Calculated properties

Mn2O5 in Cmmm was studied in r²SCAN+U, where its heat of formation equals -1.12 eV atom⁻¹.

monoclinic CoGeO3(OH) in No. 4 (non-spin-polarized) was studied in r²SCAN, where its heat of formation equals -1.45 eV atom⁻¹.

Within r²SCAN, hexagonal WCoP2 in No. 194 is found to have a heat of formation of -0.50 eV atom⁻¹.

tetragonal Lu2Mn3FeB4 in No. 132 was studied in r²SCAN, where its heat of formation equals -0.42 eV atom⁻¹.

Within r²SCAN+rVV10, spinel cadmium indium oxide in No. 227 is found to have a heat of formation of -1.75 eV atom⁻¹.

Within r²SCAN, tetragonal LiBeVO4 in No. 82 is found to have a heat of formation of -2.65 eV atom⁻¹.

Within LDA, orthorhombic BaHgAl in No. 62 is found to have a heat of formation of -0.45 eV atom⁻¹.

Within r²SCAN, Y2Mn2AsPO2 in P4mm is found to have a heat of formation of -2.18 eV atom⁻¹.